## thallium(I) oxide in P-3m1
HSE06 results
calculated smallest valence-to-conduction band separation at the same k-point: 1.22 eV

## NaYGeS4 in P21
r2SCAN results
calculated smallest valence-to-conduction band separation at the same k-point: 2.81 eV

## Na3LuI6 in C2
HSE06 results
calculated smallest valence-to-conduction band separation at the same k-point: 4.61 eV

## TlAlSe2 in I4/mcm
HSE06 results
calculated smallest valence-to-conduction band separation at the same k-point: 1.02 eV
calculated E_gap with SO coupling: 0.79 eV